First-principles data

BaBiSe$_{2}$F (space group #129) by GW (G₀W₀@HSE06) => calculated E$_{g}$ 1.3 eV
NaLaVO$_{4}$ (space group #14) by r2SCAN+U => calculated E$_{g}$ 0.9 eV
Ba$_{3}$Er$_{2}$O$_{6}$ (space group #64) by DFT-HSE06 (remark: 4f levels left out) => calculated E$_{g}$ 4.0 eV
Na$_{4}$SiO$_{4}$ (space group #114) by DFT-r2SCAN => calculated E$_{g}$ 4.1 eV
VF$_{3}$ (space group #140) by r2SCAN+U => calculated E$_{g}$ 1.3 eV
RbSnICl$_{2}$ (space group #62) by DFT-HSE06 => calculated E$_{g}$ 1.5 eV
K$_{3}$Cu$_{3}$Si$_{2}$O$_{7}$ (space group #155) by DFT-HSE06 => calculated E$_{g}$ 3.6 eV
Pt2CuB2 (space group P63/mmc) by DFT-r2SCAN => calculated E$_{g}$ 0.0 eV
FeVO$_{4}$ (space group #216) by DFT-HSE06 => calculated E$_{g}$ 3.9 eV [measured: FeVO4 (phase I, P-1): band gap 2.1 eV]
Cs$_{2}$HgBr$_{2}$Cl$_{2}$ (space group #139) by DFT-HSE06 => calculated E$_{g}$ 2.5 eV
Ca$_{4}$Zr$_{3}$Nb$_{2}$F$_{30}$ (space group #12) by PBE0 => calculated E$_{g}$ 7.4 eV
RbPbF$_{3}$ (space group #59) by DFT-HSE06 => calculated E$_{g}$ 5.3 eV
Na$_{2}$NpO$_{4}$ (space group #65) by DFT-r2SCAN => calculated E$_{g}$ 1.6 eV
Li4SrP2 (space group R-3m) by DFT-HSE06 => calculated E$_{g}$ 1.6 eV
WCl$_{3}$ (space group #221) by r2SCAN+rVV10 => calculated E$_{g}$ 1.0 eV
LiSiB (space group #186) by DFT-HSE06 => calculated E$_{g}$ 1.3 eV